Calculated properties

We ran PBEsol+U on the (100) surface of TiSnO4 in Pmn21 (7.7 Å film) (remark: doubtful: it includes the strain energy of another functional's geometry) and found that its surface energy is 1.94 J/m2.
When C2N2Nb3Ti(11-20) in #187 (7.6 Å film) is calculated with DFT (PBE), the surface energy is 2.90 J/m2.
When lanthanum aluminum oxide(100) in #140 (8.1 Å film) is calculated with PET-OMat-S (machine-learned potential), the surface energy is 1.14 J/m2.
When the (100) surface of IrSbTe in Pca21 (6.4 Å film) is calculated with DFT (PBEsol), the surface energy is 1.08 J/m2.